Within r2SCAN meta-GGA, cubic CsPb<sub>2</sub>F<sub>6</sub> (Fm-3m, No. 225) is found to have a density of 5.47 g/cm³, an energy above competing phases of 120 meV/atom, a cohesive energy of 3.77 eV/atom and a states at Fermi level of 0.16 per eV per atom.
rhombohedral RbF (R3m, No. 160) was studied in r2SCAN+rVV10, where its density equals 3.98 g/cm³, its energy above competing phases equals 10 meV/atom and its cohesive energy equals 3.77 eV/atom. In experiments on RbF (Fm-3m), the cohesive energy is 3.68 eV per atom. In experiments on RbF (rock salt, Fm-3m), the density is 3.843 g/cm³ (polycrystal).